We ran r2SCAN+U on KPb₂PuBr₈ (P2/m) and found that its main component Vzz of the EFG tensor at K is 0.53 ×10²¹ V/m², its EFG asymmetry parameter η at the K site is 0.75, its magnitude of CQ(K) is 0.775 MHz, its highest zero-field quadrupole resonance frequency of the K nuclei is 0.423 MHz, its main component Vzz of the EFG tensor at Pb is -8.00 ×10²¹ V/m² and its EFG asymmetry parameter η at the Pb site is 0.41.
We ran r2SCAN+rVV10 on Eu2SeBr2 (P-3m1) and found that its main component Vzz of the EFG tensor at Br is -1.22 ×10²¹ V/m², its EFG asymmetry parameter η at the Br site is 0.00, its magnitude of CQ(Br) is 9.09 MHz and its highest zero-field quadrupole resonance frequency of the Br nuclei is 4.54 MHz.